the Li$_5$Zr$_3$Se$_8$(02-21) surface in R-3m, #166 was studied in r2SCAN+rVV10, where its γ$_{surf}$ equals 0.7 J m⁻².
Within DFT (r2SCAN), MoFeP in Pnma, #62 (remark: the magnetic order is undecided) is found to have a magnetic moment per atom of 0.0 μ_B/atom.
Within DFT (r2SCAN), SrCuBi in P63/mmc is found to have a bulk modulus B$_0$ of 46 GPa.
Within PBEsol+DMFT at 600 K with a fixed double counting, CoNi4Be in P4/mmm is found to have a minimum of the magnetic-ion character at the VBM and at the CBM (DMFT, 0 if gapless or if the gap is set by a wide band) of 0.00 % and a site-averaged persistent magnetic moment μ_Co in DMFT of 1.08 μB.